DFT results

[r2SCAN meta-GGA] Si(111), with one H on each top Si atom, then modified (added HCl: 2.6 per nm²), recoil ejection of Si from the surface, kick along the outward normal to the Si atom and not to its ligands, which has 1 Si-Si and 3 Si-Cl bonds to the surface or its ligands and lies 0.82 Å below the highest atom, 1.15 nm² cell at 0 K: length of its Si-Si bond to the surface or its ligands (before the kick) = 2.34 Å, mean length of its Si-Cl bonds to the surface or its ligands (before the kick) = 2.05 Å, average Bader charge on the bonded Cl neighbours prior to recoil = -0.73 e